When the chromium germanide Cr3Ge (space group Fm-3m) is calculated with LDA (VWN), the DOS within ~0.2 eV of EF is 1.102 states/eV per atom, the average band velocity magnitude at EF is 2.625 10⁵ m/s and the largest on-site spin moment is 0.000 Bohr magnetons.